Calculated properties

Task: estimate the HSE12s result for Cd5AuAg2 (space group Immm, orthorhombic) (remark: doubtful: the cell and its end members may not have kept one structure).
Answer: Au3Ag–Cd3Ag mixing energy (Cmmm endmembers as reference) -63.56 meV per atom